{"compound": "TiLi2Al", "space_group": "Fm-3m", "method": "PET-OMat-S (machine-learned potential)", "shear modulus (Hill average) [GPa]": 39.16, "Young's modulus (Hill average) [GPa]": 94.10, "elastic constant C11 [GPa]": 75.44, "elastic constant C12 [GPa]": 41.08, "elastic constant C44 [GPa]": 67.31, "Poisson's ratio (Hill average)": 0.202}